Computed values

RuO2 [P42/mnm], (110) surface, 15.8 Å film
functional: HSEsol
work function: 5.9 eV
experiment: RuO2 (P42/mnm): work function = 4.9 eV

Ni2YGe, (10-10) film, approximately 10 Å thick, indexed in the ordered unit cell, with Pt on the outermost Ni sites
functional: r²SCAN
calculated band gap: 0.0 eV

MgTiNi [P4/nmm], (100) surface, 7.5 Å film
functional: r²SCAN
density of states within about 0.2 eV of the Fermi level: 0.862 states/eV per atom

pyrite-type RuSe2, (001) surface, 9.0 Å thin film
functional: r²SCAN
mean distance to the nearest neighbour: 2.407 Å
distance between the film's outermost nuclei: 7.347 Å
shortest distance between two atoms: 2.344 Å

Au2InSn [R3m], (11-20) surface, 4.0 Å film
functional: GGA-PBEsol
work function: 4.3 eV

Fe7Rh [Im-3m]
functional: GGA-PBEsol
density of states within about 0.4 eV of the Fermi level: 0.873 states/eV per atom
spin polarisation near the Fermi level: 18.21 %
largest spin moment on one atom: 2.539 μB

tetragonal Al4Mo11Nb [I-42m], neutral missing molybdenum atom (v_Mo) (site 1 of 3), 32-atom cell, chemical potentials of the pure elements
functional: r²SCAN+SOC
remark: doubtful: it includes the strain energy of another functional's geometry
formation energy: 3.9 eV

hexagonal InFe3 [P63/mmc], neutral missing indium atom (v_In), 24-atom host supercell
functional: PBEsol+DMFT
largest lasting moment of a d shell in the paramagnet: 2.225 μB
largest instantaneous moment of a d shell: 2.574 μB